Simulation summary

Within one-shot HSE06 on r²SCAN+rVV10 orbitals and geometries, an isolated slab with 6 metal-atom layers built from bulk ferroelectric Pca21 ZrO₂ in the (001) orientation (polar axis c, with 4 H2O taken up on each face per 27 Å² cell, faces named by its polarization as cut) (remark: not checked against measurements) is found to have an E_rel of the parent crystal (reference: bulk monoclinic P21/c) of 62.4 meV per cation.
an isolated system of one neutral aluminum atom and one neutral rhenium atom (lowest electronic state found, relative to the separate atoms) was studied in scalar-relativistic LDA (remark: not checked against measurements), where its interaction energy at a separation of 0.25 Å equals 9157.0 eV, its interaction energy at a separation of 0.3 Å equals 5819.8 eV, its interaction energy at a separation of 0.35 Å equals 3891.9 eV, its interaction energy at a separation of 0.4 Å equals 2707.4 eV, its interaction energy at a separation of 0.45 Å equals 1931.1 eV and its interaction energy at a separation of 0.5 Å equals 1395.7 eV.
Within r²SCAN with semicore states, a Zn atom (bonded to 4 O at 1.91 to 2.01 Å) in amorphous InGaZnO_x (In/Ga/Zn molar ratio 2/1/2) (defect-free, quenched sample 2) (remark: such values missed their lab check; a learned potential made the glass) is found to have a ⁶⁷Zn quadrupolar coupling constant C_Q of 22.7 MHz.
O-for-N substitution in a monoclinic HfO₂(001) stack with TiN(111) electrodes on both sides (0.8 Å from the electrode's outer plane at interface 1, at a site bonded to 6 Ti, 6.3×10¹³ per cm²) was studied in r²SCAN (remark: one site in one model; the defect moves or rebonds away from this site; not checked against measurements), where its defect formation energy, EF set by the metal electrode, μ from the total energies of the O₂ and N₂ molecules equals -1.26 eV.
The reaction B-O + NH3 → B-NH2 + H-O of one molecule with one B-O bond in BSG (Si₃₀B₈O₇₂, B:Si = 4:15) (at one 1.36 Å bond picked as typical, with the attacked B bonded to 3 O, and the leaving O to 1 B and 1 Si at an angle of 145° to the bond) was studied in r²SCAN on r²SCAN+rVV10 geometries (remark: the same calculation in r2SCAN+rVV10 missed its lab check on reaction energies; the glass is a bond-switching model), where its overall reaction energy from the free gas molecule and guest-free glass to the product (negative if downhill) equals 0.49 eV.
P42/nmc tetragonal ZrO₂ containing 6.25% cerium on the metal sites (clamped to the polar phase's (111) plane at -3% biaxial strain, in its own lowest orientation, one quasi-random Zr30Ce2O64 cell) was studied in r²SCAN (remark: the same calculation in r2SCAN+rVV10 missed its lab check; the tetragonal cell is distorted, and is tetragonal only on average), where its relative energy (polar Pca2_1 film = 0) equals -42.7 meV per formula unit.
Within harmonic transition-state theory on RPBE//rev-vdW-DF2, the elementary step C₂H₅* + * → CH₃* + CH₂* on Si-terminated Mo₅Si₃(110) is found to have a log10 of the forward rate coefficient in s⁻¹ at 200 °C of -13.0, a log10 of the forward rate coefficient in s⁻¹ at 300 °C of -8.6, a log10 of the forward rate coefficient in s⁻¹ at 400 °C of -5.4 and a lg(k_rev/s⁻¹) at 300 °C, site-normalised, unit coverages of -7.2.
Within RPBE-D3//r²SCAN+rVV10, iPrOH adsorbed on hydroxylated α-Al2O3(0001), with 15.3 bridging OH per nm² (coverage 0.73 per nm², intact) (remark: not checked against measurements) is found to have an adsorption energy, negative when adsorption is favourable of -0.76 eV.
Within GGA-PBEsol, Ta impurity at the hcp Ru (202̄1)[12̄10] symmetric tilt GB (1.39 solute atoms per nm²) (remark: the same calculation in r2SCAN missed its lab check) is found to have an E_seg at the most stable site (reference: most stable site in bulk Ru, negative = bound) of -0.57 eV.
The V_B–V_N complex in BN (space group F4̄3m, #216) (charge +1, spin 1/2, about Cs symmetry, nucleus: B with 4 N at 1.52 to 1.58 Å, 1.52 Å from the atom with the most spin, mean of 2 alike) was studied in r²SCAN on HSE06 geometries (remark: in a test radical the isotropic part was over 25% off the all-electron value), where its ¹¹B Fermi contact term A_iso equals -20.3 MHz and its axial part b of the boron-11 hyperfine tensor (where A∥ = a + 2b) equals 2.76 MHz.
The reaction O-[C3H9Si]* + Ru(EtCp)2 → O-Ru(EtCp)* + [C3H9Si]EtCp (Ru(EtCp)2 = bis(ethylcyclopentadienyl)ruthenium) at a full inhibitor layer of (dimethylamino)trimethylsilane (bound by SiMe3(NMe2) + H* → SiC3H9* + C2H7N; 2.5 per nm²) on SiO₂(101) (α-cristobalite, 4.9 single SiOH/nm²) (1.63 nm² cell, gas at 10 Pa) was studied in transition-state theory on ωB97M-V//r²SCAN+rVV10 (remark: not checked against measurements; from a constrained structure, not a true saddle; the final products' energy is unknown; with estimated vibrations), where its lg(r_net / s⁻¹) per site, competing pathways excluded, T = 150 °C equals -58.7, its lg(r_net / s⁻¹) per site, competing pathways excluded, T = 250 °C equals -48.2 and its lg(r_net / s⁻¹) per site, competing pathways excluded, T = 350 °C equals -40.9.
Mo(CO)6 adsorbed on a full inhibitor layer of trimethoxy(propyl)silane (bound by Si(nPr)(OMe)3 → SiC5H13O2* + CH2O* + ½ H2; 2.0 per nm²), less one molecule per cell, on clean Mo(110) (1.54 nm² cell, gas at 10 Pa) was studied in transition-state theory on optB88-vdW//r²SCAN+rVV10 (remark: not checked against measurements; the adsorbed molecule has taken so much charge that it has all but reacted; the inhibitors move aside, over an unknown barrier; with estimated vibrations), where its base-10 logarithm of the equilibrium fractional coverage of the intact adsorbate at 250 °C, without reactions equals 0.0.
A Zn atom (bonded to 4 O at 1.95 to 2.13 Å) in amorphous ternary oxide containing indium and zinc in a mole ratio of 1 to 2 (defect-free, quenched sample 1) was studied in r²SCAN with semicore states (remark: such values missed their lab check; a learned potential made the glass), where its ⁶⁷Zn quadrupolar coupling constant C_Q equals 23.9 MHz.
Within r²SCAN+rVV10, one CH4 molecule in a-C:H (36 at.% H, C₉₆H₅₄) (at one cell's bottleneck, centred 1.8 Å from the nearest atom of the undisturbed glass, closest contact H to H 1.66 Å, at the transition state) (remark: the glass is a bond-switching model; a lower path may be missing) is found to have a net charge of the molecule from Bader analysis of 0.00 e, a maximum intramolecular bond length d_max of 1.086 Å, a maximum displacement d_max of any glass atom of 0.43 Å and a distortion energy of the glass matrix of 0.53 eV.
Within scalar-relativistic Hartree-Fock, an isolated system of one neutral germanium atom and one neutral strontium atom (lowest electronic state found, head-on collision, by centre-of-mass energy) (remark: not checked against measurements) is found to have a distance of closest approach r0 at E = 1000 eV of 0.614 Å and a distance of closest approach r0 at E = 3000 eV of 0.4301 Å.
substitutional Si (on Ti) at the (011) twin interface in Strukturbericht C54 TiSi₂ (0.88 solute atoms per nm², with a the shortest axis and c the longest) was studied in r²SCAN + Landauer transport (remark: this method missed its lab check on pure metals' clean boundaries; may not be converged), where its increase in resistance-area product over the clean boundary equals 0.186 fΩ m², its AR equals 1.01 fΩ m², its electron reflection coefficient R (mean) equals 38.3 % and its Landauer conductance divided by cross-sectional area equals 0.3780 ×10¹⁵ S/m².
An O atom (bonded to C) of intact adsorbed COS on p(2×2)-O/Ir(111) (0.25 ML, fcc hollow) (coverage 0.98 per nm²) was studied in PBEsol ΔSCF on r²SCAN+rVV10 geometries (remark: its lab check passed, but had no case like this; at best metastable, as a reacted form is lower), where its O 1s XPS peak position on a Fermi-referenced binding-energy scale calibrated with one measured line equals 530.31 eV.
Within r²SCAN+rVV10//rev-vdW-DF2, *Co(CH₃)Cl + *H → *CoCl + *CH₄ on the mixed Al/Co-terminated CoAl(110) surface (remark: the same calculation in rev-vdW-DF2 missed its lab check; the energy of spin polarization is rev-vdW-DF2's; the saddle is only one stage's, and another may be higher; DFT didn't follow the whole path; the slab's lower magnetic state isn't used) is found to have a ΔE‡ from the separately adsorbed reactants of 0.75 eV.
the gas-phase dissociation ZnMe(OH) → Zn(OH) + CH3 was studied in PBE0-D3(BJ)//ωB97X-D3(BJ) (remark: not checked against measurements), where its bond dissociation energy at 0 K equals 3.14 eV.
Within HSE, the Feᵢ–Hᵢ complex in Si (charge +1, spin 1, about Cs symmetry, nucleus: Si with 4 Si at 2.35 to 2.38 Å and 1 Fe at 2.83 Å, 2.83 Å from the atom with the most spin, mean of 2 alike) (remark: the isotropic part lacks core polarization) is found to have a ²⁹Si isotropic hf coupling (Axx + Ayy + Azz)/3 of -8.57 MHz and an anisotropic part b of the silicon-29 hyperfine interaction (where A∥ = a + 2b) of -0.73 MHz.
Within HSE06 + Boltzmann transport with a constant relaxation time, Rh₃Te₈ (space group R3̄, #148) (r2SCAN structure) (remark: the same calculation in r2SCAN missed its lab check on Hall coefficients for a constant mean free path; without dispersion, so weakly bound layers or chains may lie too far apart; so anisotropic that a polycrystal's value can lie far from the mean) is found to have an ordinary RH at 295 K (H ∥ a, low-field limit, negative if electron-like) of -9.22 ×10⁻¹⁰ m³/C, a 295 K low-field ordinary Hall coefficient (B along c, electrons negative, holes positive) of -14.2 ×10⁻¹⁰ m³/C and an ordinary RH at 295 K (low-field limit, directional average, negative if electron-like) of -10.9 ×10⁻¹⁰ m³/C.
Within LAK on r²SCAN geometries, a Zn atom (bonded to 4 O; 3.50 Å from the defect) at interstitial H (charge +1; as a hydroxyl; nearest metals In at 2.6 Å, In at 2.8 Å, Ga at 2.8 Å, In at 2.9 Å and Ga at 3.1 Å) in amorphous InGaZnO_x (In/Ga/Zn molar ratio 2/1/1) (remark: such values missed their lab check; a learned potential made the glass; the sign means little, as η is near 1) is found to have a ⁶⁷Zn quadrupolar coupling constant C_Q of -20.5 MHz.
Within r²SCAN-D4//ωB97X-D3(BJ), gaseous SiF4(PMe3) (name: tetrafluoro(trimethylphosphine)silicon) (remark: not checked against measurements; the ion is at best metastable) is found to have a vertical photodetachment energy of the anion (loosely associated fragments) of 2.62 eV.
Mg_i in amorphous W₂C (relaxed from the largest voids, mean over sites) was studied in RPBE on r²SCAN geometries (remark: not checked against measurements; a learned potential made the glass), where its E_sol (ref. bulk Mg) equals 0.94 eV.
Within harmonic transition-state theory on rev-vdW-DF2, the SiHF* → SiF* + H* step on the Si-terminated PtSi(011) slab (axes b < a < c) (remark: this method missed its lab check on barriers; the barrier may be too low, as DFT didn't follow the whole path) is found to have a log10 of the forward rate coefficient in s⁻¹ at 200 °C of 8.7, a log10 of the forward rate coefficient in s⁻¹ at 300 °C of 9.5, a log10 of the forward rate coefficient in s⁻¹ at 400 °C of 10.0 and a lg(k_rev/s⁻¹) at 300 °C, site-normalised, unit coverages of 5.7.
Within HSE06-D3(BJ)//r²SCAN+rVV10, the reaction Al* + 3 F* + pyridine(g) → AlF3(py)(g) (py = pyridine) at the added Al atom (originally bonded to 5 F) on α-AlF₃(011̄2) with an added AlF₃ monomer (1.92 nm² cell) (remark: not checked against measurements) is found to have a net reaction energy per atom removed of 1.25 eV.
The reaction N-H* + MoO2Cl2 → N-MoO2Cl* + HCl at a full inhibitor layer of benzenethiol (bound by PhSH + NH2* → C6H5S* + NH3; 3.4 per nm²), less one molecule per cell, on a-Si₃N₄ surface bearing 4.3 NH₂ groups and 4.3 NH groups per nm² (1.16 nm² cell, gas at 10 Pa) was studied in transition-state theory on rev-vdW-DF2//r²SCAN+rVV10 (remark: not checked against measurements; its edge-sharing tetrahedra may be unusually reactive; one patch of a glass that a learned potential made; other bonds change too; the slab has a lower form; with estimated vibrations), where its lg(r_net / s⁻¹) per site, competing pathways excluded, T = 250 °C equals -3.4, its lg(r_net / s⁻¹) per site, competing pathways excluded, T = 400 °C equals -2.7 and its lg(r_net / s⁻¹) per site, competing pathways excluded, T = 550 °C equals -2.2.
Within r²SCAN ΔSCF, a metal with a share of the trapped electrons at an O vacancy holding one H (charge -1; with two electrons trapped on metals) in melt-quenched amorphous InGaZnO₄ (quench rate 3 K/ps) (remark: not checked against measurements; a learned potential made the glass; without the cell's charged background, about 0.2 eV higher per unit of positive charge; most sites may ionize in a larger cell; most sites are probably less stable than at charge +1) is found to have an average Zn 2p binding energy shift for 6 sites occupied by Zn, with respect to the Zn average in the defect-free film of -0.14 eV, a lowest shift in Zn 2p core-electron binding energy (ΔCEBE) among 6 zinc sites, measured from the zinc mean in the defect-free film of -0.42 eV and a Zn 2p BE shift vs. the defect-free film's Zn mean (highest of 6 sites occupied by Zn) of 0.09 eV.
the gas-phase reaction Si(NMe2)3(OSiH3) → Si(NMe2)2(OSiH3) + NMe2 was studied in a collision-limit estimate on ωB97M(2)//PBE0-D3(BJ) (remark: not checked against measurements), where its upper-bound log10 k(p→∞) at 200 °C, with k in s⁻¹ equals -26.6, its upper-bound log10 k(p→∞) at 300 °C, with k in s⁻¹ equals -18.4 and its upper-bound log10 k(p→∞) at 400 °C, with k in s⁻¹ equals -12.7.
Within r²SCAN, the point defect Cr_Mg in MgO (in its lowest form at each charge) (remark: the supercell may bias an open shell's anisotropy; not checked against measurements) is found to have a lowest principal elastic dipole moment at charge 0 (positive sign: defect expands the lattice) of 0.6 eV, an intermediate principal elastic dipole component, charge 0 (sign convention: positive = expansive) of 0.6 eV and a maximum eigenvalue of the elastic dipole tensor Pij for q = 0 (positive = expansive) of 7.9 eV.
Within HSE06 on r²SCAN geometries, Ag on Zn's site at the I1 stacking fault on (0001) in ZnO (space group P63mc) (charge -1) (remark: not checked against measurements) is found to have a dopant segregation energy at the site closest to the fault plane, taken from the side of the polar fault with the lower dopant energy, negative values meaning segregation is favored of -0.004 eV and a minimum segregation energy over sites near the planar fault, for the side of the polar fault on which the defect has the lower energy, negative if bound to the fault of -0.022 eV.
Within RPBE//r²SCAN+rVV10, the reaction 1/2 I2(g) → I(surface) on I/Cu(111) with 1.5 I atoms nm⁻² adsorbed on the originally clean surface (0.66 nm² cell) (remark: r2SCAN+rVV10 missed its lab check) is found to have an integral reaction energy at this coverage, averaged from zero coverage of -1.18 eV.